First-principles data

Task: estimate the transition-state theory on rev-vdW-DF2//r2SCAN+rVV10 result for HfCl4 adsorbed on a full inhibitor layer of butylphosphonic acid (bound by BuPO3H2 + OH* → PC4H10O3* + H2O; 3.4 per nm²), less one molecule per cell, on amorphous SiO<sub>2</sub> surface bearing 4.1 OH groups per nm² (cell footprint 1.45 nm²) (remark: not checked against measurements; one patch of a glass that a learned potential made; the slab has a lower form; with estimated vibrations).
Answer: Arrhenius E<sub>des</sub> for intact molecular desorption at 250 °C 2.00 eV, log10(k<sub>des</sub>/s⁻¹) for molecular desorption at 150 °C -5.8, log10(k<sub>des</sub>/s⁻¹) for molecular desorption at 250 °C -1.3 and log10(k<sub>des</sub>/s⁻¹) for molecular desorption at 350 °C 1.8

Task: estimate the rev-vdW-DF2 result for near-surface C diffusion into the Si-terminated (112) slab of tetragonal WSi<sub>2</sub> (1.2 C/nm², most stable surface site → most stable subsurface site within the top 2.15 Å) (remark: not checked against measurements; a lower route may have been missed).
Answer: overall activation energy (no ZPE) 1.13 eV, ZPE-corrected barrier minus uncorrected barrier -0.04 eV and rate prefactor ν at 300 °C 1.1e+13 s⁻¹

Task: estimate the harmonic transition-state theory on RPBE//rev-vdW-DF2 result for the reaction Ru(CH2CHCHCH2)(PhEt)* → Ru(PhEt)* + CH2CHCHCH2* on Ru(0001) precovered with 0.6 PhEt per nm² (1.59 nm² cell, PhEt: ethylbenzene) (remark: DFT didn't follow the whole path; may be too fast, as any rise to the separated fragments isn't counted).
Answer: log10 of the reactive sticking coefficient at 300 °C, neglecting site blocking by the layer -10.6

Q: What does optB88-vdW//rev-vdW-DF2 give for the reaction Ti(CH3C(CH2)CH3)(N(CH3)2)2Cl* → Ti(N(CH3)2)2Cl* + CH3C(CH2)CH3* on Al-terminated Al3Ti(110) (remark: this method puts whole depositions too far uphill)?
A: The energy of reaction with all species adsorbed separately is -0.41 eV.

Q: What does DFT-r2SCAN give for Li migration by the vacancy mechanism in wurtzite ZnO (space group P63mc) (path: the lowest for long-range travel within one plane, on Zn's site, paired with a vacancy of Zn, charge -3) (remark: the pair may not be bound; a rival form or path lies close; a loosely converged saddle; not checked against measurements)?
A: The migration barrier at a hydrostatic volumetric strain of -1.5% is 0.980 eV, the migration barrier at a hydrostatic volumetric strain of +1.5% is 1.101 eV, the activation energy for migration under -2% biaxial strain in the (001) plane is 0.925 eV, the activation energy for migration under +2% biaxial strain in the (001) plane is 1.171 eV and the migration energy at -1% strain under uniaxial stress along [100], most favorable orientation is 0.979 eV.

Task: estimate the harmonic transition-state theory on r2SCAN+rVV10//rev-vdW-DF2 result for the reaction Mo(HCl)(NH2)Cl3* → Mo(NH2)Cl3* + HCl* on Mo/N-terminated β-Mo2N(001) (remark: the same calculation in rev-vdW-DF2 missed its lab check on barriers; may include the slab's own magnetism).
Answer: log10 k<sub>f</sub>(200 °C) in s⁻¹ 10.3, log10 k<sub>f</sub>(300 °C) in s⁻¹ 10.7, log10 k<sub>f</sub>(400 °C) in s⁻¹ 11.0 and log10(k<sub>rev</sub>/s⁻¹) at 300 °C, per site at unit coverages 9.4

Task: estimate the DFT-r2SCAN result for an O atom (bonded to 2 Ga and 2 Zn; 3.55 Å from the defect) at interstitial H (charge +1; as a hydroxyl; nearest metals Zn at 2.4 Å, Zn at 2.5 Å, Ga at 2.6 Å, Zn at 2.7 Å and In at 2.7 Å) in amorphous In-Ga-Zn-O (In:Ga:Zn = 1:3:2) (remark: such values missed their lab check; a learned potential made the glass).
Answer: electric quadrupole coupling constant C_Q of the O-17 nucleus -2.12 MHz and asymmetry parameter of the nuclear quadrupole interaction 0.80

Q: What does B2GP-PLYP-D3(BJ)//ωB97X-D3(BJ) give for electron attachment to an isolated SiCl<sub>3</sub>(NSi<sub>2</sub>H<sub>6</sub>) molecule with dissociation into neutral SiCl<sub>3</sub> and the NSi<sub>2</sub>H<sub>6</sub>⁻ anion (remark: not checked against measurements)?
A: The 0 K thermochemical limit for the reaction is 2.08 eV.

Task: estimate the r2SCAN+rVV10 result for one Mg atom on free-standing pristine monolayer InSe (where it lands) (remark: this method missed its lab check).
Answer: atom–sheet distance, measured from the sheet's mid-plane 4.27 Å

Task: estimate the PBEsol + non-self-consistent spin-orbit coupling on rescaled r2SCAN geometries result for a free-standing 0.67 nm thick (110) film of W (space group Im-3m) (3 atomic layers, with 7 F atoms/nm² adsorbed in an ordered layer on the top face, 300 K, current along [1-1-1]) (remark: not checked against measurements).
Answer: ballistic conductance per unit width at E − E<sub>F</sub> = -0.2 eV 9.80 G₀/nm, ballistic conductance per unit width at E − E<sub>F</sub> = -0.1 eV 8.56 G₀/nm, ballistic conductance per unit width at E − E<sub>F</sub> = +0.1 eV 8.36 G₀/nm and ballistic conductance per unit width at E − E<sub>F</sub> = +0.2 eV 8.76 G₀/nm

Q: What does B3LYP-D4/C-PCM with no outer waters give for [Ru(C<sub>3</sub>H<sub>5</sub>O<sub>3</sub>)(H<sub>2</sub>O)<sub>4</sub>]2+ (solvent: water) (octahedral, doublet, ligand bound by 1 alcohol OH and 1 carboxyl O, protonated at coordinated alcohol O; ligand, in any protonation state: L-lactate)?
A: The Ru-O(carboxy) bond length is 1.965 Å, the bond length from Ru to the ligand's alcohol OH is 2.065 Å, the minimum Ru–O(H2O) bond distance is 2.037 Å and the largest Ru–O<sub>w</sub> bond distance is 2.097 Å.

Q: What does DFT-HSE06 give for δ-Ni<sub>5</sub>Ga<sub>3</sub> (in the setting with a < b) (remark: not checked against measurements; this method has a lower state, which isn't used)?
A: The ballistic conductance per unit area across the (001) plane is 0.552 ×10¹⁵ S/m², the ballistic conductance per unit area across the (100) plane is 0.667 ×10¹⁵ S/m², the ballistic conductance per unit area across the (010) plane is 0.485 ×10¹⁵ S/m², the ballistic conductance per unit area across the (110) plane is 0.586 ×10¹⁵ S/m², the ballistic conductance per unit area across the (101) plane is 0.578 ×10¹⁵ S/m² and the ballistic conductance per unit area across the (011) plane is 0.558 ×10¹⁵ S/m².

Q: What does HSE06 (partly with r2SCAN force constants) + T-matrix and Boltzmann transport give for fluorine incorporated on the nitrogen sublattice in BN (space group F-43m, No. 216) (defect charge +2, concentration 1e20 cm⁻³, carrier-phonon scattering not included) (remark: the same calculation in r2SCAN missed its lab check on dopants that give free carriers; the defect's scattering is probably a little low)?
A: The κ<sub>lat</sub> at 300 K with the defect modeled as a pure force-constant perturbation is 487 W/m·K.

Task: estimate the PBEsol + non-self-consistent spin-orbit coupling on rescaled r2SCAN geometries result for a free-standing 1.47 nm thick (110) film of RhAl (space group Pm-3m) (7 atomic layers, 300 K, current along [1-10]) (remark: not checked against measurements).
Answer: G<sub>ball</sub>/W 6.32 G₀/nm, Sharvin conductance per unit area 0.333 ×10¹⁵ S/m², conductance per unit cross section relative to bulk in the ballistic limit 0.790 and σ/σ<sub>bulk</sub> in the constant relaxation time approximation with τ = τ<sub>bulk</sub> 0.740

Q: What does DFT-r2SCAN give for NaCl-type Al<sub>0.67</sub>Sc<sub>0.33</sub>N with B substituting 12.5% of the cations (zero stress, one Al<sub>26</sub>Sc<sub>16</sub>B<sub>6</sub>N<sub>48</sub> special quasirandom structure (SQS)) (remark: not checked against measurements)?
A: The a-axis length is 4.238 Å.

Task: estimate the r2SCAN-D4/SMD//B3LYP-D4 result for Si–N bond cleavage in Si(NHSiH<sub>3</sub>)<sub>3</sub>-NH<sub>2</sub> (silicon nitride cluster model) via acid hydrolysis with aqueous H<sub>3</sub>O⁺ (extra explicit waters: 3, etchant: 1 M, mechanism: associative) (remark: this method missed its lab check; ωB97M-V's Si-N barriers are far below those from measured etch rates).
Answer: Gibbs free energy barrier at 25 °C (largest rise from the reactants or any preceding minimum) 31.2 kJ/mol and log10 of the per-bond transition state theory rate in s⁻¹ at 25 °C in 1 M etchant 7.3

Task: estimate the r2SCAN+rVV10 result for restructured pre-fluorinated m-ZrO<sub>2</sub>(-111) carrying F, after O-to-F exchange of 3.0 O nm⁻² at 2 F per O removed (simulation cell with a 1.33 nm² cross-section parallel to the surface) (remark: a rebuilt layer, which a real surface needn't reach).
Answer: broken back-bond count per simulation cell 5

Q: What does transition-state theory on r2SCAN+rVV10 give for H2O adsorbed on a full inhibitor layer of acetic acid (bound by AcOH + OH* → C2H3O2* + H2O; 3.9 per nm²) on amorphous Ta<sub>2</sub>O<sub>5</sub> surface bearing 4.7 OH groups per nm² (1.27 nm² supercell, gas pressure 10 Pa) (remark: this method missed its lab check on layers' densities and losses; includes a rearrangement of the surface; one patch of a glass that a learned potential made; the reference surface relaxed to a lower form; the slab has a lower form)?
A: The log10(equilibrium coverage) of the molecularly adsorbed species at 250 °C, as a fraction of sites and with reactions neglected is -2.7.

Q: What does r2SCAN+rVV10 give for the reaction CH3* + H* → CH4(g) (recombinative desorption) at two bonded surface atoms (Ga-CH3 and N-H) on otherwise bare GaN (10-10) face strained +3.0% parallel to the surface (cell cross-section 1.40 nm² parallel to the surface) (remark: not checked against measurements)?
A: The net reaction energy to the desorbed, separated products is 1.60 eV, the surface reaction energy excluding product desorption is 1.35 eV and the energy of desorption of the gaseous product is 0.25 eV.

Q: What does ωB97M-V//ωB97X-D3(BJ) give for the dissociation of TiCl(OH)⁺ into TiCl⁺ and OH in the gas phase (remark: not checked against measurements)?
A: The dissociation energy at 0 K is 4.73 eV.

Task: estimate the ωB97M(2) with measured sublimation enthalpies and rev-vdW-DF2's formation energy of the solid result for the reaction of gaseous MoCl<sub>5</sub> with 13/4 SiH<sub>3</sub>Cl(g) to give solid MoSi<sub>2</sub>, 5/4 SiCl<sub>4</sub>(g), 13/4 H<sub>2</sub>(g) and 13/4 HCl(g) (remark: the same calculation in ωB97M-V missed its lab check).
Answer: change in enthalpy on reaction, ΔH, at 298 K -3.96 eV

Q: What does CCSD(T)//ωB97X-D3(BJ) give for the TiI + I channel of gas-phase TiI<sub>2</sub> dissociation (remark: not checked against measurements)?
A: The bond strength (BDE, 0 K) is 3.71 eV.

Task: estimate the ωB97X-D3(BJ) result for gaseous GaCl2(dmae)⁺ (doublet, cation of: dichloro(2-dimethylaminoethoxo)gallium).
Answer: maximum Hirshfeld N<sub>α</sub> − N<sub>β</sub> on one Cl atom 0.02 and Hirshfeld spin population on the 2-dimethylaminoethoxo ligand 0.96

Q: What does DFT-r2SCAN give for H<sub>i</sub> diffusion in Cu (space group Fm-3m, No. 225) (at the top of the highest barrier on the 3D diffusion pathway, 3 Cu neighboring H) (remark: rough, from a coarse k-mesh)?
A: The relaxation volume is 4.2 Å^3.

Task: estimate the RPBE result for Co4/Ir(111) (most stable configuration found, no reaction with the surface) (remark: the same calculation in r2SCAN+rVV10 missed its lab check).
Answer: binding energy per atom relative to isolated adatoms (positive = bound) 0.30 eV, adatom detachment energy (one atom, final state an isolated adatom) 0.27 eV, E<sub>f</sub>/atom, referenced to the bulk metal 0.62 eV, per-atom atomization energy of the supported cluster, to free atoms and the bare surface 3.73 eV and fragmentation energy into adsorbed clusters of 2 and 2 atoms 0.79 eV

Q: What does r2SCAN+rVV10 give for a shorted capacitor of monoclinic (P21/c) Hf0.5Zr0.5O2 (001) between Si-ended CoSi2(001) electrodes (8 cation planes thick, ordered alloy, clamped to the polar phase's lattice, twofold axis a along the polar phase's long axis, fluorite-type CoSi2 strained to fit the film, abrupt single-domain model) (remark: not checked against measurements; the electrode is strained by up to 5.1%)?
A: The out-of-plane polarization P<sub>z</sub> of the film's central structure, evaluated at zero field with cubic fluorite as the reference is 0.0 μC cm⁻², the mid-film electric displacement is 0.0 μC cm⁻² and the out-of-plane strain at the film center relative to bulk with the same in-plane lattice parameters is 1.2 %.

Task: estimate the ωB97M-V//ωB97X-D3(BJ) result for the gas-phase dissociation CuCp(OH2)⁺ (rearranged) → Cu(OH2) + Cp⁺ (remark: not checked against measurements).
Answer: dissociation energy at 0 K 4.50 eV

Task: estimate the ωB97M-V without VV10//ωB97X-D3(BJ) result for gaseous Mg(NMe2) (name: (dimethylamido)magnesium).
Answer: dipole moment 1.70 D

Q: What does transition-state theory on r2SCAN+rVV10 (no better than guessing on published processes) give for the initial uptake of bis(ethylcyclopentadienyl)ruthenium with no inhibitor on TiN(111), with a full layer of NH in the places of the next N versus methylated amorphous SiO2 (a model of SiOCH), with 2.8 Si-CH3 and 1.4 OH per nm² (P<sub>prec</sub> = 10 Pa) (remark: this method missed its lab check on sticking probabilities; first steps on ideal surfaces, not a film's selectivity; one patch of a glass that a learned potential made; the limits are for a further step that takes 1 s or no time; the slab may have a lower form; this approach missed its lab check on selectivity; uptake on NH-covered TiN may be too low; uptake on SiOCH may be too high)?
A: The lower limit of log10 of the uptake rate on NH-covered TiN over that on SiOCH (150 °C) is -10.7 and the upper limit of log10 of the uptake rate on NH-covered TiN over that on SiOCH (150 °C) is -6.8.

Task: estimate the DFT-PBEsol result for B<sub>i</sub> diffusion in face-centered cubic Au (path: the lowest for long-range travel) (remark: this method missed its lab check).
Answer: lowest principal value of the migration dipole tensor, P<sub>saddle</sub> − ⟨P<sub>ground</sub>⟩ with the ground state averaged over its orientations (positive when it dilates the lattice) -1.5 eV, intermediate principal component of the activation elastic dipole, saddle point minus orientation-averaged ground state (positive if it expands the crystal) 5.7 eV and largest eigenvalue of ΔP<sub>ij</sub> = P<sub>ij</sub>(saddle) − ⟨P<sub>ij</sub>(ground state)⟩ averaged over orientations (positive for lattice expansion) 5.7 eV

Task: estimate the ωB97X-D3(BJ) result for the product complex of the gas-phase abstraction Co(tmeda)Cl2 + SiH3 → Co(tmeda)Cl + SiH3Cl (triplet; tmeda: tetramethylethylenediamine) (remark: spin-contaminated).
Answer: ΔS(298 K, 1 bar) relative to separated reactants -160.8 J/(mol K), bond length d_Co–Si of the additional bond between the two reacting species 2.31 Å, Mayer bond index of the additional Co–Si bond joining the two reactants 0.61, bond length d_Co–H of the additional bond between the two reacting species 1.61 Å, Mayer bond index of the additional Co–H bond joining the two reactants 0.40 and Hirshfeld fragment charge (first reactant) -0.07 e

Q: What does optB88-vdW//r2SCAN+rVV10 give for a full inhibitor layer of hexafluoroacetylacetone (enol) (bound by Hhfac + OH* → C5HO2F6* + H2O) on amorphous Al<sub>2</sub>O<sub>3</sub> surface bearing 7.2 OH groups per nm² (1.11 nm² surface unit cell, packing density 2.7 molecules/nm²) (remark: r2SCAN+rVV10 missed its lab check on layers' densities and losses; one patch of a glass that a learned potential made; the slab has a lower form)?
A: The reaction energy per molecule, averaged over the layer is -0.75 eV and the ΔE<sub>rxn</sub> for re-adsorbing the most weakly bound molecule is -0.08 eV.